Q: What does GGA-PBE give for ordered Al0.375In0.125Ga0.5As in P3m1, No. 156?
A: The volume is 24 Å^3/atom.